DFT results

| formula | symmetry | case | functional | remark | result |
|---|---|---|---|---|---|
| SnCdCu2SSe3 | #8 | uniaxially strained by +3% along [010] | DFT (LDA) | - | total energy per atom referenced to zero strain 4.414 meV atom⁻¹; axial stress under uniaxial loading (tensile positive) 2.173 GPa |
| Pd2PtTi | #123 | - | DFT-PBEsol | without LO-TO splitting | top zone-centre optical mode 216 cm⁻¹ |
| InY2CaS | #123 | - | WC | - | elastic constant C33 134.2 GPa; elastic constant C44 23.42 GPa; VRH Poisson's ratio 0.241; longitudinal acoustic velocity (polycrystalline average) 5.028 km s⁻¹; polycrystalline transverse sound velocity 2.936 km s⁻¹; Debye temperature (elastic) 322.1 K |
| Rh2OsTa | #12 | - | DFT-HSE06 | - | mean atomic volume 14.4 Å³/atom |
| In2Al2AsSb3 | R3m | - | MACE-MPA-0 (machine-learned potential) | - | mean atomic volume 31.0 Å³/atom |
| SrS3 | #113 | - | DFT-HSE06 | - | ΔHf -1.09 eV/atom |
| GdPd2In | Fm-3m | +2% biaxial strain in the (001) plane, other dimensions held | optB88-vdW+U | - | mean density of states in a window of roughly ±0.2 eV centred on EF 0.585 states/eV per atom; mean magnitude of the group velocity on the Fermi surface 6.309 10⁵ m/s; spin polarization P close to the Fermi level 3.90 %; highest spin moment of any atom 6.915 Bohr magnetons; total energy per atom referenced to zero strain 9.688 meV atom⁻¹; mean in-plane normal stress in the tension-positive convention 3.940 GPa |
| SrPtNi | Imma | - | DFT-PBEsol | - | mean density of states in a window of roughly ±0.2 eV centred on EF 0.812 states/eV per atom; Hill shear modulus 47.78 GPa; isotropic Young's modulus in the Voigt–Reuss–Hill (VRH) scheme 125.6 GPa; VRH Poisson's ratio 0.315; longitudinal acoustic velocity (polycrystalline average) 4.075 km s⁻¹; polycrystalline transverse sound velocity 2.120 km s⁻¹ |